Calculated properties

When an O atom (bonded to 3 Ga; to 2 Ga and 1 Zn without the defect; 1.46 Å from the defect) at an O vacancy (charge +2; the missing O was bonded to 3 Ga; nearest metals Ga at 1.7 Å, Ga at 2.1 Å, Ga at 2.7 Å, Ga at 2.7 Å and In at 3.3 Å) in a-InGaZnO4 model prepared by cooling at 3 K/ps is calculated with r2SCAN (remark: not checked against measurements; a learned potential made the glass; includes a lasting rearrangement of the glass; without the cell's charged background, about 0.2 eV higher per unit of positive charge; with the core hole its sign may differ), the O 1s binding energy shift without final-state effects, relative to the O average in the defect-free film is 0.55 eV and the initial-state oxygen 1s core-electron binding energy minus that of the same atom without the defect is 0.32 eV.
When the gas-phase reaction SnCl(NMe2)3 → SnCl(NMe2)2 + NMe2 is calculated with a collision-limit estimate on ωB97M-V//PBE0-D3(BJ) (remark: not checked against measurements; unsure, as CCSD(T) disagrees), the log10(k∞,max/s⁻¹) at 200 °C is -5.1, the log10(k∞,max/s⁻¹) at 300 °C is -0.6 and the log10(k∞,max/s⁻¹) at 400 °C is 2.6.
When Co_{i} in rhombohedral molybdenum disulfide (with the pure elements as reservoirs) is calculated with HSE06 (remark: a lower state may be missing; a hybrid suits this metal reservoir poorly; not checked against measurements), the midgap formation energy is 0.55 eV, the favored charge state for the Fermi level at the gap center is 1 e, the defect formation energy at the valence band maximum (q = +2) is -0.20 eV, the defect formation energy at the valence band maximum (q = +1) is -0.12 eV and the defect formation energy at the valence band maximum (q = 0) is 1.17 eV.
We ran harmonic transition-state theory on RPBE//rev-vdW-DF2 on the reaction SiH2OC(CH3)(CHC(CH3)(O))* → SiHOC(CH3)(CHC(CH3)(O))* + H* on Ni/Si-terminated NiSi(010) (axes b < a < c) and found that its decadic logarithm of the forward rate coefficient in s⁻¹ at 200 °C is 12.2, its decadic logarithm of the forward rate coefficient in s⁻¹ at 300 °C is 12.4, its decadic logarithm of the forward rate coefficient in s⁻¹ at 400 °C is 12.6 and its log10 k_b (s⁻¹ per site, unit coverages) at 300 °C is 10.2.
When a vacancy of Si next to interstitial Li in α-quartz SiO2 in P3221 (in its lowest form at each charge) is calculated with DD-r²SCAN (remark: the supercell may bias an open shell's anisotropy; not checked against measurements), the strain derivative of the defect formation energy, dE_f/dε, for biaxial tension in the (001) plane, q = -2, E_F at the VBM is -90 meV/%, the strain derivative of the defect formation energy for uniaxial stress along [100] (tensile strain positive), charge state -2, E_F at the VBM, minimum over defect orientations is -71 meV/% and the strain coefficient of the formation energy (tension positive) for uniaxial loading along [100] with free lateral relaxation, most positive over orientations, charge -2, Fermi level at E_V is -12 meV/%.
We ran PBE0-D3(BJ)//ωB97X-D3(BJ) on the vapor-phase conversion of Ir(CH2CHCH2)(CO)3 and BH3 into IrH(CO)3 and BH2CH2CHCH2 by exchange of ligands (remark: not checked against measurements) and found that its enthalpy of reaction at 298 K is -9.3 kJ/mol.
We ran r²SCAN-D4/SMD//B3LYP-D4 on the aqueous oxidation of the Si-Si bond of Si(OH)3-SiH3 (a cluster model of silicon) by ClO⁻ (3 further explicit waters, etchant at 1 mol/L, one-step oxidation) (remark: this method missed its lab check) and found that its Gibbs free energy of association of the separated reactants into the reactant complex at 25 °C is 1.8 kJ/mol, its Gibbs energy of the transition state relative to the separated reactants (2 Si-O bonds form, Si-Si breaks and O-Cl breaks, 25 °C) is 30.2 kJ/mol and its product-complex free energy at 25 °C, referenced to the free reactants is -516.7 kJ/mol.
When CH3C(O)CHC(CH2)O(a) → CH3CCHC(CH2)O(a) + O(a) on the Mo(321) facet is calculated with harmonic transition-state theory on optB88-vdW//rev-vdW-DF2 (remark: the same calculation in rev-vdW-DF2 missed its lab check on barriers), the decadic logarithm of the forward rate coefficient in s⁻¹ at 200 °C is 6.2, the decadic logarithm of the forward rate coefficient in s⁻¹ at 300 °C is 7.4, the decadic logarithm of the forward rate coefficient in s⁻¹ at 400 °C is 8.2 and the log10 k_b (s⁻¹ per site, unit coverages) at 300 °C is -4.0.
When ZrO2:(La,W) in the polar Pca2₁ phase, on 6.25% and 3.12% of cation sites respectively (stress-free, one quasi-random Zr29La2WO64 cell) is calculated with r²SCAN+rVV10 (remark: not checked against measurements), the ε_∞ (mean) is 5.09.
When LaNi2Si in R-3m is calculated with r2SCAN (remark: not checked against measurements), the ρ₀λ product along a (constant mean free path approximation) is 9.23 ×10⁻¹⁶ Ω m², the resistivity–mean free path product for transport along c, constant-λ approximation is 26.1 ×10⁻¹⁶ Ω m² and the (ρ₀λ)_avg, average over transport directions, constant mean free path is 11.8 ×10⁻¹⁶ Ω m².
When Ta_3/α-Al2O3(0001) (clean surface) (lowest heaped or upright form) is calculated with r²SCAN+rVV10, the shortest Ta-Ta distance in the cluster is 2.41 Å, the nearest-neighbour distance to surface O is 2.14 Å, the q_B(cluster) is 0.89 e, the Hirshfeld-partitioned net spin moment on the supported cluster is 3.0 μB and the cluster/support interaction energy with the isolated cluster kept at its adsorbed geometry (positive for attraction) is 7.68 eV.
We ran B2GP-PLYP-D3(BJ)//ωB97X-D3(BJ) on the gas-phase dissociative electron attachment e⁻ + Hf(NMe2)2(OH) → Hf(NMe2)(OH) + NMe2⁻ (remark: not checked against measurements) and found that its thermochemical threshold E_th(0 K) is 3.31 eV.
When the Σ41 (540)[001] symmetric tilt grain boundary in CsCl-type RuAl is calculated with r2SCAN (remark: a lower structure may exist; may depend on the cell's size), the radius of the largest empty sphere, measured to the nearest atom center is 2.27 Å.
We ran HSE06 ΔSCF on r²SCAN+rVV10 geometries on a surface Si atom (bonded to 2 Si and Ge, and to N of the adsorbate; 0.6 Å below the adsorbate-free surface's top heavy atom) beside reacted SiMe2(NMe2)2 (split into C4H12NSi (on Ge and Si) and C2H6N (on Si)) on clean Si0.5Ge0.5(100)-p(2×2) with buckled dimers (coverage 0.82 per nm²) (remark: its lab check passed, but had no case like this; one random arrangement of the alloy; other products may be lower) and found that its silicon 2p3/2 ionisation energy referred to the adsorbate-free surface's vacuum level after calibration against a single measured line is 104.80 eV and its Si 2p3/2 relative binding energy (substrate line set to zero) is 0.58 eV.
We ran r²SCAN+rVV10 on I-exchanged Si(111):H (one H per top Si atom) with 7.8 H per nm² converted to I (1.15 nm² cell) and found that its mean Bader charge of added I bonded to 1 Si is -0.52 e and its d(I-Si), mean for added I bonded to 1 Si is 2.447 Å.
When interstitial Si in β-Si3N4 in P63/m (net spin 1 μB at charge +1 and 0 μB at charge 0) is calculated with r2SCAN (remark: the spin is unsure; such barriers missed their lab check, and real ones can be far lower), the ΔE_b for electron capture, q = +1 (classical, from potential energy curves along the configuration coordinate) is 1.44 eV, the ΔE_b for e⁻ capture (Marcus), initial charge state +1 is 0.30 eV, the classical barrier for hole capture at charge state 0 (configuration-coordinate diagram) is 1.97 eV and the Marcus barrier height for hole trapping at the defect with charge 0 is 1.06 eV.
When the reaction [La(H2O)9]³⁺ + SO4²⁻ ⇌ [La(SO4)(H2O)7]⁺ + 2 H2O in aqueous solution (ligand, in any protonation state: sulfate) is calculated with PBE0-D3(BJ)/SMD//B3LYP-D4 with no outer waters (remark: the same calculation in ωB97M-V/SMD missed its lab check; the method's mean absolute error on like measurements is 8.8 log units), the binding constant expressed as log10 K at 25 °C is 11.2.
We ran ωB97M-V/SMD//B3LYP-D4 on HF-mediated Si–N bond breaking with H3O⁺ participation in the Si(NHSiH3)(NH2)2-NHSiH3 cluster model of SiN_x in aqueous media (3 further explicit waters, etchant at 1 mol/L, its parts already together, associative path) (remark: this method missed its lab check; the change with temperature is unreliable; probably overstates the barrier, as another protonated group would leave first; ωB97M-V's Si-N barriers are far below those from measured etch rates) and found that its activation free energy at 80 °C (largest rise from the reactants or any earlier minimum) is 56.9 kJ/mol and its decadic logarithm of the Eyring–Polanyi rate per bond in s⁻¹ at 80 °C with the pre-formed etchant complex at 1 mol dm⁻³ is 4.4.
We ran r2SCAN on H interstitial defect in the vicinity of the orthorhombic Hf0.5Zr0.5O2(100)/a-SiO2 interface (2.7 Å into the amorphous SiO2 from interface 2, bonded to 1 O at charge +1, bonded to 1 Si + 1 Zr at charge -1) (remark: one site in one model; shallow levels aren't counted; its depth differs with its charge) and found that its most stable charge state for E_F at the valence band maximum of orthorhombic Hf0.5Zr0.5O2 is 1 e and its favored charge state at E_F = E_C of orthorhombic Hf0.5Zr0.5O2 is -1 e.
When a 3-layer stack of GaSe in AbbA CaaC AccA stacking (sites lettered from the bottom, anions in capitals) is calculated with HSE06 on r²SCAN+rVV10 geometries (remark: not checked against measurements), the valence band edge position E_V relative to E_vac above the slab (at 0.12 of the path from Γ to M) is -5.813 eV, the layer-projected weight of the valence band maximum (VBM) on layer 1 from the bottom is 26 %, the layer-projected weight of the valence band maximum (VBM) on layer 2 from the bottom is 50 %, the layer-projected weight of the valence band maximum (VBM) on layer 3 from the bottom is 23 %, the energy of the conduction band bottom at the zone centre with the top-side vacuum level set to zero is -3.565 eV and the layer 1 contribution to the CBM (layers counted from the bottom) is 29 %.
We ran r²SCAN+rVV10 on a surface Ta atom (bonded to 5 N, and to O of the adsorbate; 0.6 Å below the adsorbate-free surface's top heavy atom) beside intact adsorbed MeOH on clean c-TaN(100) with a distorted structure (coverage 0.65 per nm²) (remark: the thin slab distorts; the surface is metastable, as it has a lower form) and found that its minimum bond distance r_min(Ta–N) is 2.21 Å, its longest Ta-N bond distance is 2.29 Å and its Ta–O bond length to the adsorbate is 2.23 Å.
When the reaction TiCl* + H* → Ti* + HCl* on Si-terminated TiSi(210) (axes b < c < a) is calculated with r²SCAN+rVV10//rev-vdW-DF2 (remark: the same calculation in rev-vdW-DF2 missed its lab check; no saddle was found on the path), the barrier along the proposed path, relative to the separately adsorbed reactants is 2.61 eV.
We ran r²SCAN-D4//ωB97X-D3(BJ) on the gas-phase dissociation Hf(MeCp) → Hf + MeCp (remark: not checked against measurements; an atom's spin-orbit lowering may be too small) and found that its 0 K bond dissociation energy is 4.19 eV.
We ran PBEsol on r²SCAN geometries on In on Ta's site in amorphous Ta36Si14N50 (mean over sites) (remark: not checked against measurements; a learned potential made the glass; some hops differ from the host atom's; only 1 site gave a value; sites were chosen for an easy hop of the host's atom) and found that its solute–vacancy binding energy for an adjacent Ta vacancy (positive = attraction) is 1.05 eV.